Q: What does optB88-vdW//rev-vdW-DF2 give for the reaction Al(CH3)3* → Al(CH3)2* + CH3* on Al-terminated RuAl(100) precovered with 2.5 Me-amd per nm² (1.61 nm² cell, Me-amd: N,N'-dimethylacetamidinate) (remark: the same calculation in rev-vdW-DF2 missed its lab check on clean surfaces' barriers; the layer rearranges into a higher form than its reference, and a lower one may exist; any barrier to entering the layer is left out)?
A: The ETS − E(gas-phase reactant) is -0.18 eV.